First-principles data

GaAlZrHf<sub>5</sub>N<sub>2</sub> (Cm) was studied in r2SCAN (remark: doubtful: it includes the strain energy of another functional's geometry), where its formation energy referenced to the Cm phases of Hf<sub>5</sub>ZrAl<sub>2</sub>N<sub>2</sub> and Hf<sub>5</sub>ZrGa<sub>2</sub>N<sub>2</sub> equals 0.113 meV atom⁻¹.